First-principles data

| formula | system | theory | remark | result |
|---|---|---|---|---|
| [WCl5(H2O)]− in water | octahedral coordination, spin triplet | B3LYP-D4/C-PCM with no outer waters | a species may have a lower form | O-H bond length of the most positive H 0.974 Å; zero-point energy 80.5 kJ/mol; coordination number of W 6 |
| aqueous species Mg(C2HO4)(H2O)4⁺ | octahedral, singlet, ligand bound by 2 carboxyl O, protonated at carboxyl O; ligand, in any protonation state: oxalate | B3LYP-D4/C-PCM with no outer waters | - | O-H bond length of the most positive H 0.982 Å; zero-point energy 354.5 kJ/mol; coordination number of Mg 6 |
| [Zr(C2H5O2)(OH)(H2O)5]²⁺ complex in water | distorted capped octahedral, singlet, ligand bound by 1 alcohol O, protonated at alcohol O; ligand, in any protonation state: ethylene glycol | B3LYP-D4/C-PCM with no outer waters | - | O-H bond length of the most positive H 0.972 Å; zero-point energy 561.0 kJ/mol; coordination number of Zr 7 |
| neutral complex [CrO2(C4H5O6)(OH)] in water | tetrahedral, singlet, ligand bound by 1 alcohol O, protonated at alcohol O and carboxyl O ×2; ligand, in any protonation state: L-tartrate | B3LYP-D4/C-PCM with no outer waters | - | O-H bond length of the most positive H 0.978 Å; zero-point energy 327.2 kJ/mol; coordination number of Cr 4 |